Computed values

HfSn2S3Se3 (R3), sheet, 3 layers | rVV10 (remark: doubtful) | E_vac − E_VBM 5.85 eV
Ba3RhC3N3 (P6_3/m), (0001) surface, d_slab = 5.7 Å | HISS | E_vac − E_VBM 1.92 eV
Cs2ThI6 (Fm-3m), (111) surface, d_slab = 13.7 Å | HSE03 | E_vac − E_VBM 6.46 eV
Li2BrI (Cm), (010) surface, 8.6 Å film | DFT-PBEsol | E_vac − E_VBM 6.68 eV
CdTe (P4_2/mnm), (100) surface, d_slab = 11.9 Å | HSE12+SOC | E_vac − E_VBM 5.79 eV [experimental value: CdTe (F-43m): ionisation energy = 5.8 eV]
Cu2CrSe4 (I-42m), sheet, 3 layers thick | DFT-HSE06 | E_vac − E_VBM 5.42 eV
MgMnF4 (C2/c), (001) surface, d_slab = 3.6 Å | DFT-r2SCAN | E_vac − E_VBM 6.36 eV
BaScAuTe3 (P2_1/m), (001) surface, d_slab = 9.6 Å | DFT (LDA) | E_vac − E_VBM 4.98 eV